Sn3GeO4 (Cm) by rev-vdW-DF2 → average volume per atom 17.2 Å³/atom
ZrSi2N4 (P21/m) by DFT (r2SCAN) → density 3.893 g/cm^3, mean nearest-neighbor separation 1.778 angstrom, length of lattice vector a 7.931 angstrom, lattice parameter b 3.053 angstrom, cell parameter along the c axis 7.943 angstrom, conventional unit-cell parameter β 115.5 degrees
Y2InN3 (P-3m1) by DFT (PBE) → average volume per atom 14.2 Å³/atom
Ba2TiSnO6 (P4/mmm), pressurized to 2.5 GPa by PET-MAD-S 1.6 (machine-learned potential) → average volume per atom 13.3 Å³/atom
Li2TaNbO6 (R3), +1.2% biaxial strain parallel to (0001) by DFT (PBE) → average volume per atom 11.0 Å³/atom
CrF3 (R-3c), spins alternating (0001) planes by DFT (PBEsol) → largest atomic spin magnetic moment 2.631 μ_B, E − E(FM start) -7.02 meV per Cr atom [measured: CrF3 (rhombohedral VF3 type, R-3c): ordered moment = 3 μB (for Cr, neutron diffraction)]
AlInO3 (R-3c) by DFT (PBE) → calculated lowest direct band-gap energy E_dir 2.013 eV
NbW2CN2 (Cm), -0.75% biaxial strain parallel to (001) by DFT (PBEsol) → D(E) averaged from about 0.2 eV below to about 0.2 eV above EF 0.301 states/eV per atom, strain energy 2.885 meV per atom, ⟨σ∥⟩ (tension positive) -5.895 GPa
Li8TiO6 (R-3) by TASK → calculated electronic band gap 4.31 eV
zinc silicon nitride (R3m) by DFT (r2SCAN) → calculated electronic band gap 1.14 eV
RbGeI3 (Pm-3m) by TPSS → direction-averaged hole mass mh (harmonic mean) 0.059 mₑ
Sr6N2BiAs (Fm-3m) by PBEsol+D3(BJ) → average volume per atom 25.7 Å³/atom
InGa5N6 (P3m1), +3% biaxial strain in the (0001) plane by DFT (PBEsol) → direction-averaged hole mass mh (harmonic mean) 0.504 mₑ, strain energy 23.56 meV per atom, ⟨σ∥⟩ (tension positive) 10.04 GPa
Ba7CaZr8O24 (Pm-3m) by DFT (PBE) → length of lattice vector a 8.439 angstrom, density 5.845 g/cm^3, mean nearest-neighbor separation 2.280 angstrom
WRe3STe7 (Pm) by r2SCAN+rVV10 → avg. NN distance at the Re site (8 neighbors) 2.738 angstrom
VMoGeSi3 (Amm2), pressurized to 1.5 GPa by DFT (PBEsol) → D(E) averaged from about 0.2 eV below to about 0.2 eV above EF 0.365 states/eV per atom
BN (Fmm2), -2% uniaxial strain along [010] by DFT (LDA) → lowest zone-center optical phonon frequency (negative if imaginary) 755.3 1/cm
Nb7MoN8 (Pmm2), +2.4% equibiaxial strain in (010), other strain components zero by DFT (r2SCAN) → mean nearest-neighbor separation 2.228 angstrom, minimum distance from N to its nearest neighbors 2.211 angstrom, longest N–neighbour distance in the first coordination sphere 2.262 angstrom
WReSe2Te2 (P3m1) by LDA (VWN) → D(E) averaged from about 0.2 eV below to about 0.2 eV above EF 0.593 states/eV per atom
Ag3Cu3Sn2 (Pm), +1% uniaxial strain along [001] by DFT (PBE) → longest Ag–neighbour distance in the first coordination sphere 3.113 angstrom, average strain perpendicular to the loading direction -0.352 %
Ta3TiC4 (Pmmm), uniaxial [010] strain of +3%, laterally clamped by DFT (LDA) → strain energy 21.27 meV per atom, uniaxial stress (tension positive) 20.41 GPa
AuCu3Sn4 (C2/m), +0.8% biaxial strain parallel to (001) by CHGNet 0.3.0 (machine-learned potential) → average volume per atom 20.5 Å³/atom
Li2Pt5Zn5 (Cmm2), -0.5% biaxial strain parallel to (001) by DFT (PBEsol) → D(E) averaged from about 0.4 eV below to about 0.4 eV above EF 0.346 states/eV per atom, strain energy 0.519 meV per atom, ⟨σ∥⟩ (tension positive) -1.018 GPa
HfSiCSn (P3m1), lattice fixed to that of GeSiCSn by rSCAN → calculated electronic band gap 0.00 eV